[r²SCAN] MgAl3 (R-3m), (10-17) surface: work function = 3.87 eV
[Boltzmann equation in the hybrid HSE06] Rb2PbGe (C2), temperature: 300: mean width of the phonons, as a share of their frequency, at 300 K by the Boltzmann equation in HSE06 = 12.29 %
[r²SCAN, for one domain at 0 K] Al2Ti3Si2O13 (#157): size of the longitudinal piezoelectric coefficient d along c = 1.5 pC/N
[HSE06] 2H-CuScO2 (#194), temperature: 300: lattice thermal conductivity along c at 300 K by the Boltzmann equation in HSE06 = 49.41 W/(m K)